Calculated properties

an O vacancy near the interface of HfSiO4 on Si(001), 0.4 Å into the amorphous HfSiO4 from interface 1, the upper (001) face of Si against HfSiO4; DFT (r2SCAN) (remark: one site in one model; one charge is only metastable; a lower structure may be missing; the same calculation in HSE06 missed its lab check); energy of the +2/0 charge transition level above the valence-band maximum of silicon: -0.31 eV
a Si vacancy near the interface of SiO2 on Si(111), 4.0 Å into the Si from interface 1, at a site bonded to 4 Si; TASK (remark: one site in one model; a nearby site is lower; a lower state of another sort isn't counted; the same calculation in HSE06 missed its lab check); energy of the 0/-1 charge transition level above the valence-band maximum of silicon: 0.69 eV; energy of the -1/-2 charge transition level above the valence-band maximum of silicon: 0.94 eV